First-principles data

gaseous iBu, name: isobutyl radical | binary-encounter-Bethe (BEB) theory on G0W0 levels//ωB97X-D3(BJ) (remark: not checked against measurements) | total ionisation cross section σ_ion for 70 eV electrons: 11.9 Å² | total ionisation cross section σ_ion for 100 eV electrons: 11.5 Å² | total ionisation cross section σ_ion for 200 eV electrons: 8.98 Å² | total ionisation cross section σ_ion for 500 eV electrons: 5.21 Å² | total ionisation cross section σ_ion for 1000 eV electrons: 3.14 Å²
aqueous [Ag(NO3)2(H2O)2]⁻, roughly seesaw, singlet, ligand bound by 2 O; ligand, in any protonation state: nitrate | ωB97M-V/SMD//B3LYP-D4 with 12 explicit outer waters | total IAO charge of the explicit outer hydration shell: -0.20 e
interstitial oxygen in low-density amorphous InGaZnO4 (4.75 g/cm³) | DD-PBE0 (remark: a learned potential made the glass; not checked against measurements; it may sooner change its charge at most sites; a lower hop is often missed) | standard deviation over sites of the lowest single-hop barrier (charge 0, the O-O bond passes to another pair of O): 0.17 eV
bare α-Al2O3(0001), N atom (bonded to 2 C and Ta, and to Al of the surface; N-C 1.49 Å, N-Ta 2.22 Å, N-surface Al 1.99 Å) of intact adsorbed Ta(NMe2)5, coverage 0.73 per nm² | r2SCAN ΔSCF on r2SCAN+rVV10 geometries (remark: its lab check passed, but had no case like this; partly dissociated, with a bond stretched by over 18%; at best metastable, as a reacted form is lower) | BE(N 1s) relative to E_vac of the surface prior to adsorption (single-line experimental calibration): 404.27 eV
subsurface interstitial N under the Mo/Si-terminated tetragonal MoSi2(110) surface, 1.9 N atoms/nm², most stable site up to 2.15 Å deep | RPBE on rescaled rev-vdW-DF2 geometries (remark: the same calculation in rev-vdW-DF2 missed its lab check on pure metals; a host atom moved far off its site) | solution energy of nitrogen with respect to gaseous NH3 less 3/2 H2 (exothermic negative): 2.21 eV | energy difference ΔE with respect to N at the surface adsorption site: 2.24 eV
the gas-phase abstraction Co(tmeda)Cl2 + OH → Co(CH3N(CH3)CH2CHN(CH3)CH3)Cl2 + H2O, tmeda: tetramethylethylenediamine | ωB97X-D3(BJ) | length of the reacting C–H bond in the first reactant: 1.11 Å | Mayer bond order in reactant 1 of the C–H bond involved in the reaction: 0.93 | atomic charge of Co in the first reactant from Hirshfeld population analysis: 0.26 e | Hirshfeld (stockholder) charge on the carbon atom at the site of reaction in the first reactant: -0.02 e
monoclinic HfO2 in P21/c, interstitial W, in its lowest form at each charge | r2SCAN (remark: the spin is unsure; not checked against measurements) | relaxation volume ΔV_rel of the 0 charge state: 13.8 Å³ | formation energy sensitivity to equibiaxial tensile strain in the (001) plane for the defect with charge 0, ∂E_form/∂ε: -229 meV/% | slope of defect formation energy vs. axial tensile strain, uniaxial stress in the [100] direction, q = 0: -126 meV/%
elementary step WOF4* → WF4* + O* on tetragonal WSi2(112) (Si termination) with N(CH3)2 pre-adsorbed at 3.2 per nm², 1.24 nm² cell | harmonic transition-state theory on RPBE//rev-vdW-DF2 (remark: the barrier may be too high, as the path starts above the reactants' lowest state; the surface itself rearranges; a lower path, on which other bonds change too, may exist; any barrier to entering the layer is left out; only an estimate, as no saddle converged; may be too fast, as any rise to the separated fragments isn't counted; further bonds break past the saddle) | log10 of the unblocked reaction probability per gas-surface encounter at 300 °C (no blocking by the layer): -23.6
one W atom on suspended single-layer 1H-MoS2 with two adjacent S2 double vacancies, each an empty column | RPBE on r2SCAN+rVV10 geometries (remark: not checked against measurements; leaving the opening costs more; at its deepest site the atom has taken the place of one Mo, which it pushed off) | through-sheet diffusion barrier from the deepest site: 2.21 eV
a-SiO2 with free OH at 1.4 per nm², reaction Si(OiPr)* + iPrOH(g) → Si(OiPr)2* + H* (on O) at a top Si atom (originally bonded to 4 O), 1.45 nm² cell | RPBE//r2SCAN+rVV10 (remark: not checked against measurements; a state may be metastable; another Si also takes a fifth neighbour, which the equation doesn't show; one patch of a glass that a learned potential made; the site is in a strained three-membered ring; the surface is metastable, as it has a lower form) | reaction energy ΔE for taking up the ligand: -0.29 eV
cubic GaAs (gallium monoarsenide) in F-43m, As-site Sb impurity at the Lomer edge dislocation with Ga core, Burgers vector 1/2⟨110⟩, line along ⟨110⟩, glide plane (001), core structure: 5/7 ring, one defect per 16.0 Å of line | HSE06 on r2SCAN geometries (remark: the same calculation in r2SCAN missed its lab check in Si; the crystal between the cell's cores is strongly sheared) | dislocation binding energy for a Fermi level 0.28 eV above the valence band maximum, positive if attractive: 0.75 eV | dislocation binding energy for a Fermi level 0.69 eV above the valence band maximum, positive if attractive: 0.75 eV
gallium zinc oxide (amorphous, 1 Ga per 2 Zn), O atom (neighbours Zn at 1.93 Å (which has 4 O), Zn at 2.02 Å (4 O), Zn at 2.04 Å (4 O), Ga at 2.11 Å (5 O)), defect-free, quenched sample 7, rearranged to a lower form, 1 eV broadening, energy scale calibrated to ZnO's measured peak | r2SCAN with a full core hole (remark: not checked against measurements; a learned potential made the glass) | O K-edge XAS peak cross-section (1st of 4 peaks): 0.86 Mb | cross section at the 2nd of 4 maxima in the O K-edge NEXAFS: 0.81 Mb | O K-edge NEXAFS cross section at the 3rd of 4 maxima: 0.74 Mb | O K-edge XAS peak cross-section (peak 4 of 4): 0.58 Mb